DFT results

MnCrB2 in Amm2, orthorhombic, in the WCrB2 lattice
functional: PBEsol
remark: without LO-TO splitting
highest optical phonon frequency at Γ: 689 1/cm

MgPbSn2Te4 in P2/m, monoclinic
functional: HSE06
calculated minimum direct energy gap: 0.669 eV

Sr2HfTe4 in Pbam, orthorhombic
functional: HSE06
calculated minimum direct energy gap: 1.091 eV

IrAsO4 in I41md, tetragonal
functional: PET-OMat-S (machine-learned potential)
atomic volume: 11 Å³/atom